Computed values

At the r²SCAN level, La2RuCuI in R3m, No. 160 shows a density of 6.77 g/cm³, an energy above competing phases of 28 meV/atom, a cohesive energy of 4.56 eV/atom and a states at Fermi level of 0.66 per eV per atom.

According to r²SCAN, TlAuZrTe3 in Cmc21 (remark: without LO-TO splitting) has a highest zone-center phonon of 204 cm⁻¹.